We ran HSE06 on Na$_{2}$CdSTe (11$\bar{2}$0) (P3m1, trigonal) (film 9.1 angstroms in thickness) and found that its specific surface energy is 0.31 J m-2.
We ran PBEsol on MgTi$_{5}$N$_{6}$ (010) (C2/m, monoclinic) (film 13.4 angstroms in thickness) and found that its specific surface energy is 3.34 J m-2.
When Heusler Co$_{2}$MnGa (110) (Fm$\bar{3}$m, cubic) (film 6.0 angstroms in thickness) is calculated with vdW-DF-cx (remark: doubtful: it includes the strain energy of another functional's geometry), the specific surface energy is 2.69 J m-2.
When ScFeC$_{2}$ (100) (P4/nmm, tetragonal) (film 8.3 angstroms in thickness) is calculated with r2SCAN+rVV10 (remark: doubtful: it includes the strain energy of another functional's geometry), the specific surface energy is 2.20 J m-2.
When the (0001) surface of Ti6Ta2Mo (P-3) (11.2 Å film) is calculated with EAM (force field) (remark: doubtful), the specific surface energy is 1.89 J m-2.
We ran HSE06 on Ag$_{2}$CuSnTe$_{4}$ (100) (I$\bar{4}$2m, tetragonal) (film 6.1 angstroms in thickness) (remark: doubtful: it includes the strain energy of another functional's geometry) and found that its specific surface energy is 0.46 J m-2.
When the (11-20) surface of TiCo2Al2 (R3m) (6.9 Å film) is calculated with r2SCAN (remark: doubtful: it includes the strain energy of another functional's geometry), the specific surface energy is 1.58 J m-2.
We ran r2SCAN on Ba$_{3}$Ga$_{2}$Si$_{4}$ (001) (C2/m, monoclinic) (film 8.8 angstroms in thickness) and found that its specific surface energy is 0.56 J m-2.
We ran r2SCAN on In$_{3}$GaAsSb$_{3}$ (11$\bar{2}$0) (R3m, rhombohedral) (film 8.9 angstroms in thickness) and found that its specific surface energy is 0.45 J m-2.
We ran HSE06 on YCo$_{2}$Si$_{2}$ (100) (I4/mmm, tetragonal) (film 7.7 angstroms in thickness) (remark: doubtful: it includes the strain energy of another functional's geometry) and found that its specific surface energy is 2.47 J m-2.
We ran SevenNet-0 (machine-learned potential) on Fe$_{6}$SiGe$_{2}$ (10$\bar{1}$0) (P$\bar{6}$2m, hexagonal) (film 16.7 angstroms in thickness) and found that its specific surface energy is 1.46 J m-2.
When Rb$_{2}$SiH$_{5}$F (100) (I4mm, tetragonal) (film 8.6 angstroms in thickness) is calculated with PBEsol, the specific surface energy is 0.20 J m-2.
We ran PET-OMAD-S (machine-learned potential) on the (001) surface of KAuI4 (P21/c) (13.5 Å film) and found that its specific surface energy is 0.11 J m-2.
When Zn$_{3}$SSe$_{2}$ (010) (Cc, monoclinic) (film 17.6 angstroms in thickness) is calculated with Stillinger-Weber (force field), the specific surface energy is 1.04 J m-2.
We ran HSE06 on MgZn$_{4}$Se$_{4}$Te (010) (Cm, monoclinic) (film 4.1 angstroms in thickness) and found that its specific surface energy is 0.27 J m-2.
When PtB (11$\bar{2}$0) (P$\bar{3}$m1, trigonal) (film 4.6 angstroms in thickness) is calculated with HSE06 (remark: doubtful: it includes the strain energy of another functional's geometry), the specific surface energy is 1.96 J m-2.
We ran HSE06 on YAsO (100) (Imm2, orthorhombic) (film 5.9 angstroms in thickness) (remark: doubtful: it includes the strain energy of another functional's geometry) and found that its specific surface energy is 1.03 J m-2.
We ran r2SCAN on the (10-10) surface of Bi2AsTe (R-3m) (3.9 Å film) and found that its specific surface energy is 0.36 J m-2.
When Sb$_{4}$Te$_{3}$ (11$\bar{2}$0) (R$\bar{3}$m, rhombohedral) (film 6.5 angstroms in thickness) is calculated with PET-OMat-S (machine-learned potential), the specific surface energy is 0.31 J m-2.
When ZnGaSnSb$_{3}$ (100) (Imm2, orthorhombic) (film 8.8 angstroms in thickness) is calculated with LDA (remark: doubtful: it includes the strain energy of another functional's geometry), the specific surface energy is 0.64 J m-2.
When ZnO (110) (I4cm, tetragonal) (film 13.5 angstroms in thickness) is calculated with r2SCAN, the specific surface energy is 1.08 J m-2.
When the (010) surface of Mo2P3As (Cm) (4.7 Å film) is calculated with r2SCAN, the specific surface energy is 2.15 J m-2.
When Mo$_{3}$N$_{2}$ (10$\bar{1}$1) (R$\bar{3}$c, rhombohedral) (film 6.2 angstroms in thickness) is calculated with BEEF-vdW (remark: doubtful: it includes the strain energy of another functional's geometry), the specific surface energy is 1.99 J m-2.
When the (100) surface of Au3SnSb2 (I4/mmm) (4.0 Å film) is calculated with r2SCAN, the specific surface energy is 0.51 J m-2.
When AgCoF$_{4}$ (010) (Cmmm, orthorhombic) (film 7.2 angstroms in thickness) is calculated with PBEsol+U (remark: not the ground state; doubtful: it includes the strain energy of another functional's geometry), the specific surface energy is 0.25 J m-2.
When Ti$_{2}$FeIn (110) (P4/mmm, tetragonal) (film 4.1 angstroms in thickness) is calculated with SevenNet-0 (machine-learned potential), the specific surface energy is 1.53 J m-2.
We ran r2SCAN on Fe$_{7}$Si (100) (I4/mmm, tetragonal) (film 5.9 angstroms in thickness) (remark: doubtful: it includes the strain energy of another functional's geometry) and found that its specific surface energy is 2.31 J m-2.
When RuZnO$_{4}$ (001) (P2/c, monoclinic) (film 10.0 angstroms in thickness) is calculated with LDA (remark: doubtful: it includes the strain energy of another functional's geometry), the specific surface energy is 1.47 J m-2.
When the (11-20) surface of LaTlSeTe (R3m) (8.9 Å film) is calculated with r2SCAN, the specific surface energy is 0.52 J m-2.
When NiGaF$_{6}$ (10$\bar{1}$0) (R$\bar{3}$, rhombohedral) (film 4.2 angstroms in thickness) is calculated with PET-OMat-S (machine-learned potential), the specific surface energy is 0.34 J m-2.
We ran PBEsol on MgYAlGe$_{2}$ (11$\bar{2}$0) (P3m1, trigonal) (film 4.2 angstroms in thickness) and found that its specific surface energy is 1.00 J m-2.
When BaCaCdSb$_{2}$ (100) (Cmc2$_{1}$, orthorhombic) (film 7.1 angstroms in thickness) is calculated with HSE06, the specific surface energy is 0.70 J m-2.